Formula, Symmetry, System, Method, Remark, Result
low quartz (silicon dioxide), -, "complex formed by the H interstitial and a substitutional C impurity at the Si site, charge 0, spin 1/2, about C1 symmetry, nucleus: Si with 4 O at 1.60 to 1.65 Å, 2.67 Å from the atom with the most spin", r2SCAN on HSE06 geometries, this charge is never the stable one, net spin on the atom (in its Voronoi cell) 0.004 electrons
diamond cubic Si, Fd-3m, "interstitial Hf, charge +1, spin 3/2, about Td symmetry, nucleus: Si with 4 Si at 2.35 to 2.36 Å, 6.1 Å from the atom with the most spin, mean of 24 alike", HSE, -, net spin on the atom (in its Voronoi cell) 0.011 electrons; net s spin on the atom (in its PAW sphere) 0.001 electrons; net p spin on the atom (in its PAW sphere) 0.002 electrons
4H-silicon carbide, -, "substitutional Ti impurity at the Si site, 4H polytype, charge -1, spin 1/2, on the quasi-cubic site of Si, about C1 symmetry, nucleus: Si with 4 C at 1.84 to 1.90 Å, 3.18 Å from the atom with the most spin, the higher in isotropic coupling's size of 2 such", HSE, not fully relaxed; sensitive to the k-mesh, net spin on the atom (in its Voronoi cell) 0.014 electrons; net s spin on the atom (in its PAW sphere) 0.004 electrons; net p spin on the atom (in its PAW sphere) 0.004 electrons; net d spin on the atom (in its PAW sphere) 0.001 electrons
bixbyite indium(III) oxide, Ia-3, "complex formed by the F interstitial and a substitutional N impurity at the O site, charge -1, spin 1/2, about C1 symmetry, nucleus: F with 4 In at 2.22 to 2.41 Å and 4 O at 2.44 to 2.53 Å, part of the defect, 4.14 Å from the atom with the most spin", HSE, "a lower, rearranged state exists", net spin on the atom (in its Voronoi cell) -0.001 electrons; net p spin on the atom (in its PAW sphere) -0.001 electrons
beta-silicon nitride, -, "complex formed by a substitutional C impurity at the Si site and a substitutional C impurity at the N site, charge 0, spin 1/2, on the N site with 3 Si at a mean 1.73 Å, about Cs symmetry, nucleus: Si with 4 N at 1.72 to 1.77 Å, 4.03 Å from the atom with the most spin, mean of 2 alike", DD-PBE0 on HSE06 geometries, -, net spin on the atom (in its Voronoi cell) 0.003 electrons
monoclinic hafnia, -, "complex formed by a substitutional Si impurity at the Hf site and a substitutional N impurity at the O site, charge +2, spin 1/2, on the O site with 3 Hf at a mean 2.08 Å, about C1 symmetry, nucleus: Si with 4 O at 1.71 to 1.78 Å and 1 N at 1.82 Å, part of the defect, 1.82 Å from the atom with the most spin", r2SCAN on HSE06 geometries, -, net spin on the atom (in its Voronoi cell) -0.004 electrons